At the r2SCAN with HSE06 band edges level, Mg vacancy in MgBeSe2 [I-42d] (remark: further charges may be stable) shows a (0/2+) level relative to the valence band maximum of 0.71 eV, a (0/2+) level's depth below the conduction band minimum of 2.94 eV, a (2−/−) level relative to the valence band maximum of 1.79 eV and a (2−/−) level's depth below the conduction band minimum of 1.86 eV. According to r2SCAN with HSE06 band edges, Si on Al's site in chalcopyrite CuAlSe2 [I-42d] (remark: further charges may be stable) has a (−/+) level relative to the valence band maximum of 1.77 eV and a (−/+) level's depth below the conduction band minimum of 0.51 eV.